Calculated properties

## PtAg2Cu3 (space group R3m)
DFT-HSE06 results
density of states within about 0.2 eV of the Fermi level: 0.261 states/eV per atom

## MgNi2Al (110) (space group Fm-3m), 4.1 Å thick film
HISS results
density of states within about 0.2 eV of the Fermi level: 0.383 states/eV per atom